First-principles data

amorphous Al2O3 film on amorphous InGaZnO4, O vacancy with added N (charge +4; spin moment 1 μB; 0.4 Å into the amorphous Al2O3 from the interface; nearest its centre are N at 0.0 Å, O at 1.3 Å and O at 1.5 Å) in a stack
functional: PBEsol on HSE06 geometries
remark: atoms' shifts narrowly missed their lab check; one small model of the interface; includes a wider rearrangement of the stack; an unsure alignment; atoms move off their sites; the passivant doesn't stay bonded at the defect
initial-state shift in the 1s binding energy of one oxygen atom caused by the defect centered 1.3 Å away: 3.04 eV
initial-state shift in the 1s binding energy of one oxygen atom caused by the defect centered 1.5 Å away: 3.92 eV
initial-state shift in the 1s binding energy of one oxygen atom caused by the defect centered 2.5 Å away: -0.11 eV
defect-induced Al 2p XPS binding energy shift in the initial-state approximation for the one atom of the lower-valued of 2 types located 2.7 Å from the center of the defect: 1.51 eV
initial-state contribution to the defect-induced Al 2p binding-energy shift ΔEB of an individual atom 2.7 Å from the defect center (algebraically higher of 2 distinct shifts at that distance): 1.88 eV
initial-state shift in the 1s binding energy of one oxygen atom caused by the defect centered 2.7 Å away: 0.45 eV

a-SiO2/a-InGaZnO4 stack (model 2), O vacancy with added 2 H (charge +4; 0.2 Å into the amorphous SiO2 from the interface; nearest its centre are H at 0.9 Å, O at 1.7 Å and O at 1.8 Å) in a stack
functional: PBEsol on HSE06 geometries
remark: atoms' shifts narrowly missed their lab check; one small model of the interface; atoms move off their sites; the passivant doesn't stay bonded at the defect
initial-state shift in the 1s binding energy of one oxygen atom caused by the defect centered 5.0 Å away: 2.04 eV
initial-state shift in the 2p binding energy of one silicon atom caused by the defect centered 5.2 Å away: 3.21 eV

(001) germanium with a nitrided GeO2 dielectric, Ge dangling bond (backed by three O) with P in place of the Ge (charge 0; 5.1 Å into the amorphous GeO2 from the interface; nearest its centre are P at 0.0 Å, O at 1.6 Å and O at 1.6 Å) in a stack
functional: PBEsol on HSE06 geometries
remark: atoms' shifts narrowly missed their lab check; one small model of the interface
mean defect-induced chemical shift of the oxygen 1s binding energy (initial state, 3 atoms at 1.6 Å from the defect centre): 0.27 eV
initial-state shift in the 2p binding energy of one germanium atom caused by the defect centered 2.9 Å away: 0.16 eV
initial-state shift in the 2p binding energy of one germanium atom caused by the defect centered 3.0 Å away: 0.17 eV
initial-state shift in the 1s binding energy of one oxygen atom caused by the defect centered 3.1 Å away: -0.02 eV
initial-state shift in the 2p binding energy of one germanium atom caused by the defect centered 3.2 Å away: 0.16 eV
defect-induced O 1s XPS binding energy shift in the initial-state approximation for the one atom of the lower-valued of 2 types located 3.3 Å from the center of the defect: -0.04 eV

monoclinic HfO2(001) on amorphous SiO2, O vacancy (charge +2; 2.0 Å into the amorphous SiO2 from the interface; nearest its centre are O at 1.9 Å, O at 2.5 Å and Si at 2.6 Å) in a stack
functional: PBEsol on HSE06 geometries
remark: atoms' shifts narrowly missed their lab check; one small model of the interface; atoms move off their sites
initial-state shift in the 1s binding energy of one oxygen atom caused by the defect centered 3.5 Å away: 0.88 eV
defect-induced Si 2p XPS binding energy shift in the initial-state approximation for the one atom of the lower-valued of 2 types located 3.6 Å from the center of the defect: 0.48 eV
initial-state contribution to the defect-induced Si 2p binding-energy shift ΔEB of an individual atom 3.6 Å from the defect center (algebraically higher of 2 distinct shifts at that distance): 0.72 eV
initial-state shift in the 1s binding energy of one oxygen atom caused by the defect centered 4.0 Å away: 0.57 eV
initial-state shift in the 1s binding energy of one oxygen atom caused by the defect centered 4.2 Å away: 0.45 eV

amorphous Hf0.5Zr0.5O2 on amorphous SiO2, O vacancy (charge 0; 3.1 Å into the amorphous SiO2 from the interface; nearest its centre are Si at 1.4 Å, Si at 1.4 Å and O at 2.2 Å) in a stack
functional: PBEsol on HSE06 geometries
remark: atoms' shifts narrowly missed their lab check; one small model of the interface
initial-state contribution to the defect-induced O 1s binding-energy shift ΔEB of an individual atom 3.3 Å from the defect center (algebraically higher of 2 distinct shifts at that distance): 0.17 eV
defect-induced O 1s XPS binding energy shift in the initial-state approximation for the one atom of the lower-valued of 2 types located 3.6 Å from the center of the defect: -0.02 eV
initial-state contribution to the defect-induced O 1s binding-energy shift ΔEB of an individual atom 3.6 Å from the defect center (algebraically higher of 2 distinct shifts at that distance): 0.08 eV
initial-state shift in the 2p binding energy of one silicon atom caused by the defect centered 3.6 Å away: -0.03 eV
initial-state shift in the 1s binding energy of one oxygen atom caused by the defect centered 3.7 Å away: 0.01 eV